With PET-MAD-S 1.6 (machine-learned potential), we obtain for Sc2AuGa3 (P3m1, trigonal) a formation energy of -0.74 eV per atom.
Calculations on V3TeSe5 (Cm, monoclinic) with r2SCAN+D3(BJ) (remark: doubtful: a missing or small moment may come from starting with too little spin, or none) yield a formation energy of -0.74 eV per atom.
Calculations on PtC2O4 (P2_1/c, monoclinic) with rev-vdW-DF2 yield a formation energy of -0.86 eV per atom.
Calculations on SrPbW2O8 (I-4) with DFT (r2SCAN) yield a formation energy of -2.49 eV per atom.
With AM05, we obtain for GaVO4 (P1, triclinic) (remark: doubtful: it includes the strain energy of another functional's geometry) a formation energy of -2.21 eV per atom.
Calculations on LiBaAgHfS4 (P-42c) with DFT (r2SCAN) yield a formation energy of -1.60 eV per atom.
Calculations on C7H4F2Se (P2_1/m, monoclinic) with HSE06+D3(BJ) yield a formation energy of -0.14 eV per atom.
Calculations on MgCd3Zn2O6 (Cm, monoclinic) with hybrid DFT (HSE06) yield a formation energy of -1.47 eV per atom.
Calculations on InAl3AsSb3 (R3m) with LAK (remark: doubtful: it includes the strain energy of another functional's geometry) yield a formation energy of -0.30 eV per atom.
With r2SCAN-L, we obtain for YPd2Mg3 (P6/mmm, hexagonal) a formation energy of -0.52 eV per atom.
With PET-OMat-S (machine-learned potential), we obtain for IrAgPtNiAl4 (Pmmm, orthorhombic) a formation energy of -0.62 eV per atom.
With rVV10, we obtain for Pd3Ta2S8 (P-3m1, trigonal) a formation energy of -0.70 eV per atom.
With DFT (r2SCAN), we obtain for Ta2CoPt2CuAl2 (P-4m2, tetragonal) a formation energy of -0.50 eV per atom.
Calculations on Hf2N2Se (P6_3/mmc, hexagonal) with MS0 yield a formation energy of -1.76 eV per atom.
With DFT (r2SCAN), we obtain for LaMnTiPb2 (I-4m2) (remark: not the ground state; doubtful) a formation energy of -0.30 eV per atom.
Calculations on Ti2Ni2In (P4/mbm, tetragonal) with PET-OMat-S (machine-learned potential) yield a formation energy of -0.41 eV per atom.